Simulation summary

According to ωB97M-V/SMD//B3LYP-D4, water-solvated SiH<sub>2</sub>(GeH<sub>3</sub>)-GeH<sub>3</sub> (before any attack on the bond shown by the dash) has a Si-Ge Wiberg bond order (bond to the leaving group) of 1, an IAO-derived charge of the silicon center of 0.28 e, an IAO charge q(Ge) of the leaving atom of 0.23 e, a HOMO energy level (E<sub>HOMO</sub>) of -9.557 eV and a LUMO energy level (E<sub>LUMO</sub>, potentially a diffuse state) of 1.316 eV.